Simulation summary

With r2SCAN+rVV10, we obtain for rhombohedral lanthanum iron silicide (LaFe2Si) (space group R3m) a density of states within about 0.4 eV of the Fermi level of 0.738 states/eV per atom, a spin polarisation near the Fermi level of -28.13 % and a largest spin moment on one atom of 2.492 μB. Calculations on hexagonal Zr4AuC2As (space group P-6m2) with PBEsol yield a density of states within about 0.4 eV of the Fermi level of 0.540 states/eV per atom. With PBEsol, we obtain for orthorhombic copper bismuth oxide (CuBiO3) (space group Pnma) a density of states within about 0.4 eV of the Fermi level of 0.446 states/eV per atom, a shear modulus (Hill average) of 36.92 GPa, a Young's modulus (Hill average) of 97.01 GPa, a Poisson's ratio (Hill average) of 0.314, a longitudinal speed of sound in a polycrystal of 3.951 km/s and a transverse speed of sound in a polycrystal of 2.059 km/s. With PBEsol, we obtain for trigonal ordered Ta0.5Nb1.5IrAl3 (space group P3m1) a density of states within about 0.4 eV of the Fermi level of 0.529 states/eV per atom and an energy of mixing from Ta2IrAl3 and Nb2IrAl3 in the P63/mmc structure of 0.906 meV/atom. Calculations on Zr replacing Hf (Zr_Hf) in tetragonal hafnium titanium vanadium nitride (HfTi2V2N5) (space group I4/mmm) (on 1 of 5 sublattice sites) with HSE06 (remark: doubtful: the cells may differ in a second way, such as a distortion that only some of them made, so their differences needn't come from the stated change) yield a density of states within about 0.4 eV of the Fermi level of 0.241 states/eV per atom. Calculations on BaSi2 (space group P6/mmm) with r2SCAN+rVV10 yield a density of states within about 0.4 eV of the Fermi level of 0.518 states/eV per atom. With MS-PBEl, we obtain for monoclinic scandium sulfide (Sc6S5) (space group C2/m) a density of states within about 0.4 eV of the Fermi level of 0.489 states/eV per atom. With r2SCAN+rVV10, we obtain for a neutral missing Se atom (v_Se) (next to 2 Mn and 1 Sn) in monoclinic manganese tin selenide (MnSnSe4) (space group C2/m) (36-atom simulation cell) a density of states within about 0.4 eV of the Fermi level of 0.205 states/eV per atom, a spin polarisation near the Fermi level of 53.50 %, a net spin moment of the cell of 19.47 μB and a largest spin moment on one atom of 3.805 μB. Calculations on monoclinic Ir-Ni-Ru-Cu compound IrNi2RuCu2 (space group C2/m) with r2SCAN yield a density of states within about 0.4 eV of the Fermi level of 1.002 states/eV per atom. With HISS, we obtain for Mg9AlPd4Cu2 (space group P1) (close pair) a density of states within about 0.4 eV of the Fermi level of 0.272 states/eV per atom. With HSE06, we obtain for tetragonal Hg-Mo-Ni-Ir compound HgMoNiIr (space group I4/mmm) a density of states within about 0.4 eV of the Fermi level of 0.438 states/eV per atom, a shear modulus (Hill average) of 77.74 GPa, a Young's modulus (Hill average) of 206.9 GPa, a highest zone-centre vibration of the computed cell of 235.9 cm⁻¹, an energy of mixing from HgMoIr2 and HgMoNi2 in the P4/mmm structure of -13.07 meV/atom and a Poisson's ratio (Hill average) of 0.331. Calculations on a neutral Zn-on-Ni antisite in ScNi2Zn (space group P4/mmm) (32-atom cell) with LDA yield a density of states within about 0.4 eV of the Fermi level of 0.475 states/eV per atom. With N12, we obtain for Ga replacing Zn (Ga_Zn) in tetragonal lanthanum iridium zinc germanide (La2Ir4ZnGe3) (space group P-4m2) (on 1 of 4 sublattice sites) a density of states within about 0.4 eV of the Fermi level of 0.579 states/eV per atom. With AM05, we obtain for neutral Au on the Ni site (Au_Ni) (site 2 of 3) in trigonal Ni-Au-In-Sn compound Ni3Au3InSn5 (space group P3m1) (36-atom simulation cell) a density of states within about 0.4 eV of the Fermi level of 0.438 states/eV per atom. With HSE06, we obtain for P replacing C (P_C) (site 1 of 3) in trigonal tantalum niobium carbide (Ta4Nb2C3) (space group P3m1) (on 1 of 12 sublattice sites) a density of states within about 0.4 eV of the Fermi level of 0.271 states/eV per atom. Calculations on monoclinic palladium gold telluride (Pd5Au2Te) (space group C2/m) with PBEsol yield a density of states within about 0.4 eV of the Fermi level of 0.658 states/eV per atom.